We ran PBEsol on a monolayer of In$_{2}$Se$_{3}$ based on the α-In$_{2}$Se$_{3}$ structure (in a form with sixfold metals and the middle anion centred (AbCaB), on its own relaxed lattice) (remark: not checked against measurements) and found that its ΔE$_{tot}$ w.r.t. the polar polymorph is 32.75 meV per 5-atom cell.